{"compound": "tetragonal intermetallic NiCuAl2(110) surface", "space_group": "P4/mmm", "system": "8.3 Å film", "method": "WC", "computed E_gap [eV]": 0.00}